{"compound": "Li24CrNb7O32", "space_group": "Cm", "method": "r²SCAN", "elastic shear modulus [GPa]": 63, "E [GPa]": 156}
{"compound": "Pt6Cu2Al", "space_group": "P42/mnm", "method": "r²SCAN", "elastic shear modulus [GPa]": 78, "E [GPa]": 211}
{"compound": "Sr3Ga2O6", "space_group": "P21", "method": "r²SCAN+rVV10", "elastic shear modulus [GPa]": 32, "E [GPa]": 83}
{"compound": "BiInTe2", "space_group": "R3m", "method": "r²SCAN+rVV10", "elastic shear modulus [GPa]": 14, "E [GPa]": 36}